First-principles data

cubic Y2O3, V_Y center, charge +1, spin 1, on the Y site with 6 O at a mean 2.28 Å, about C1 symmetry, nucleus: O with 1 O at 1.32 Å and 2 Y at 2.58 to 2.62 Å, 3.84 Å from the atom with the most spin, mean of 2 alike by DD-PBE0 on HSE06 geometries (remark: the state is in doubt) → isotropic hyperfine interaction with the oxygen-17 nucleus -24.0 MHz, ¹⁷O anisotropic hfi parameter (A∥ − a)/2 -42.4 MHz, spin-up minus spin-down electron count in the atom's Voronoi cell 0.482 electrons
amorphous InGaO_x (In/Ga = 1/5), Ga atom (neighbours O at 1.87, 1.88, 1.91, 1.91 and 2.09 Å; nearest metal Ga at 2.86 Å; 4.74 Å from the defect) at an O vacancy holding one H (charge 0; as H on metal; the missing O was bonded to 3 Ga; nearest metals Ga at 1.9 Å, Ga at 1.9 Å, Ga at 2.0 Å, Ga at 3.1 Å and Ga at 3.6 Å) by LAK on r²SCAN geometries (remark: a learned potential made the glass; this form is never the stable one in HSE06) → l = 0 component of the spin population in the atom's PAW augmentation sphere 0.004 electrons, p-orbital spin population in the atom's PAW sphere 0.001 electrons, d contribution to the atomic spin moment inside the PAW sphere 0.001 electrons
atomic H adsorbed on amorphous HfO2 with 6.7 F per nm², 0.84/nm² coverage by r²SCAN+rVV10 (remark: one small patch, and a learned potential made the glass; the surface is metastable, as it has a lower form) → shortest adsorbate–surface H–O distance 0.96 Å
amorphous InGaO_x (In/Ga = 2/1), In atom (bonded to 6 O; 3.09 Å from the defect) at an O vacancy holding two H (charge +2; as one H on metal and a hydroxyl; the missing O was bonded to 4 In; nearest metals In at 2.1 Å, In at 2.2 Å, In at 2.3 Å, In at 2.6 Å and In at 3.6 Å) by LAK on r²SCAN geometries (remark: such values missed their lab check, which had only other elements; a learned potential made the glass) → ¹¹⁵In NQCC (C_Q) -163 MHz
a single W adatom on W(110) under 1.5% of biaxial tension by transition-state theory on PBEsol with r²SCAN+rVV10's prefactor (remark: not checked against measurements) → rate constant k_hop(25 °C) per path, easiest direction 3.9e-05 s⁻¹, rate constant k_hop(100 °C) per path, easiest direction 0.085 s⁻¹, rate constant k_hop(250 °C) per path, easiest direction 540 s⁻¹, rate constant k_hop(400 °C) per path, easiest direction 69000 s⁻¹
solid W(C6H9N2O)2O2 (C6H9N2O has SMILES CC(C)([O-])n1cccn1), molecular crystal, space group Cc, 2 formula units per primitive cell, hypothetical packing copied from the Mo analogue by rev-vdW-DF2 (remark: this method missed its lab check on differences between like compounds; this functional's sublimation energies depend on the pseudopotentials) → magnitude of the static lattice energy (vibrations neglected) 164.2 kJ mol⁻¹, sublimation enthalpy at 298 K from the static energy with a −2RT correction 159.3 kJ mol⁻¹, energy cost of breaking up the lattice into free molecules without geometry relaxation 177.2 kJ mol⁻¹, molecular relaxation energy (gas-phase minimum minus isolated molecule at its crystal geometry) -13.0 kJ mol⁻¹
B2 ZrOs, relaxed using the r2SCAN functional by DFT (r2SCAN) → average Fermi velocity 9.40 ×10⁵ m/s
amorphous CuAl, melt-quenched, atoms at rest by r²SCAN + Kubo-Greenwood on PBEsol geometries (remark: this method missed its lab check on glasses; a learned potential made the glass) → residual electrical resistivity ρ_res 73.6 μΩ cm
aqueous cleavage of the Si-O bond of Si(CH3)-O at a corner of the cage Si4O6, whose other corners bear H (a cluster model of a low-k organosilicate) by HF2⁻, associative pathway, 3 additional explicit waters, etchant concentration 1 mol/L by ωB97M-V/SMD//B3LYP-D4 (remark: this method missed its lab check) → ΔE_elec of the reactant complex vs. separated reactants -27.6 kJ mol⁻¹, electronic energy change from the separated reactants to the first transition state (forming the Si-F bond) -18.8 kJ mol⁻¹, electronic energy of the adduct intermediate relative to the separated reactants -35.1 kJ mol⁻¹, electronic energy of TS2 (Si–O bond cleavage and 2 H transfers) relative to separated reactants -23.4 kJ mol⁻¹, product complex (PC) electronic energy relative to infinitely separated reactants -101.4 kJ mol⁻¹
diamond cubic Si (Fd-3m), S on Si's site next to interstitial Ni, net spin 0 μB at charge +2 and 1 μB at charge +1 by HISS → offset ΔQ of the potential energy curve minima for charge states +2 and +1 2.83 amu^½ Å, maximum displacement of any atom between the q = +2 and q = +1 geometries 0.35 Å
hexagonal GaN, V_N center, charge 0, spin 1/2, about Cs symmetry, nucleus: N with 4 Ga at 1.94 to 1.95 Å, 1.95 Å from the atom with the most spin by hybrid DFT (HSE06) → p-orbital spin population in the atom's PAW sphere 0.040 electrons
cubic GaAs, O_As center, neutral, off-center O, 1 unpaired electron, defect concentration 1×10²⁰ cm⁻³ by HSE06 (partly with r²SCAN force constants) + T-matrix and Boltzmann transport (remark: the same calculation in r2SCAN missed its lab check; leaves out scattering by the defect's spin or reorientation) → κ_L (300 K, defect mass perturbation only) 39.5 W m-1 K-1, phonon thermal conductivity at 300 K with defect-induced force-constant changes but no mass difference 20.9 W m-1 K-1